Simulation summary

DFT (LDA) run on In4Sn3O12 in P1, Ga substituting for In (site 3 of 4), 1 in 8 (remark: doubtful: it includes the strain energy of another functional's geometry) finished: substitution energy E_sub = -0.36 eV
PET-OMat-S (machine-learned potential) run on CuPbF6 in R-3, (11-20) surface, 10.8 Å film finished: E_surf = 0.49 J m-2
SevenNet-l3i5+D3(BJ) (machine-learned potential) run on CrS2 in R3m, Cl substituting for S (site 1 of 2), 1 in 32 (remark: doubtful: it relaxed to a cell whose proportions differ from the given one's by over 8%) finished: substitution energy E_sub = -0.38 eV
DFT (LDA) run on HfNiSi3 in Cmmm (remark: doubtful: it includes the strain energy of another functional's geometry) finished: E_f = -0.62 eV atom⁻¹
vdW-DF run on AsHf6Sb2(10-10) slab in P-62m, 12.9 Å thick film (remark: doubtful: the cells may differ in a second way, such as a distortion that only some of them made, so their differences needn't come from the stated change) finished: N(E) within ~0.2 eV of EF = 0.655 states/eV per atom
SCAN+rVV10 run on KNaO2Tl2 in Cm, Pb_{Tl} (site 1 of 2), 1 out of 12 (remark: doubtful: it includes the strain energy of another functional's geometry) finished: substitution energy E_sub = 0.45 eV
DFT-PBEsol run on GeP4SiZn2 in I-4 finished: aggregate compressional wave velocity VP = 6.425 km s⁻¹, vt (polycrystal) = 3.718 km s⁻¹, Debye temperature from elastic constants = 458.9 K
r2SCAN+rVV10 run on BNi2Rh4Ti2(101) slab in I4/mmm, 17.7 Å thick film finished: N(E) within ~0.2 eV of EF = 0.795 states/eV per atom
DFT (r2SCAN) run on BaCuSr2 in R-3m finished: unit cell dimension a = 4.440 Å, length of lattice vector c = 33.04 Å, D_calc = 3.321 g/cc, ⟨dNN⟩ = 3.430 Å, closest atom–atom distance = 3.093 Å
DFT-PBEsol run on AlAsC2Mn4 in P-6m2, Si_{C}, 1 out of 8 finished: unit cell dimension a = 2.999 Å, length of lattice vector c = 11.40 Å, mean dopant-site bond length (CN = 6) = 2.277 Å, ΔV_atom/V_atom = 3.607 %
hybrid DFT (HSE06) run on FeLa2LiO6 in R-3, F_{O}, 1 out of 24 (remark: not the ground state; doubtful: it includes the strain energy of another functional's geometry) finished: substitution energy E_sub = -2.15 eV
r2SCAN+D3(BJ) run on ZrMo2VS8 in Imm2, In substituting for Mo, 1 in 4 finished: N(E) within ~0.4 eV of EF = 0.433 states/eV per atom, near-EF spin polarization = 28.77 %, total spin magnetic moment of the cell = 2.039 μB, max. atomic spin moment ms = 1.073 μB